rev-vdW-DF2 run on atomic Cu adsorbed on Al-terminated θ-CuAl2(001) precovered with 6.8 CH3 per nm², simulation cell of 1.46 nm² in the surface plane (remark: the surface itself rearranges; the layer rearranges into a higher form than its reference, and a lower one may exist; an adsorbed atom has sunk below the surface) finished: minimum adsorbate–surface Cu–Al distance = 2.35 Å, shortest bond from adsorbate Cu to surface Cu = 2.75 Å